First-principles data

Nb3Br8 (space group R-3m) was studied in HSE06+D3, where its lattice parameter along the a axis equals 6.989 Å and its c equals 38.203 Å. In the lab, Nb3Br8 (R-3m) shows a = 7.08, c = 38.975 Å (β).